gaseous SiF3(NEt2), name: (diethylamino)trifluorosilane
functional: G0W0@ωB97X-D3(BJ)//ωB97X-D3(BJ)
remark: not checked against measurements
binding energy of the occupied level numbered 18 from the HOMO, degenerate sets counted once: 20.5 eV
binding energy of the occupied level numbered 19 from the HOMO, degenerate sets counted once: 21.4 eV
binding energy of the occupied level numbered 20 from the HOMO, degenerate sets counted once: 23.6 eV
binding energy of the occupied level numbered 21 from the HOMO, degenerate sets counted once: 24.9 eV
binding energy of the occupied level numbered 22 from the HOMO, degenerate sets counted once: 28.6 eV
binding energy of the occupied level numbered 23 from the HOMO, degenerate sets counted once: 37.4 eV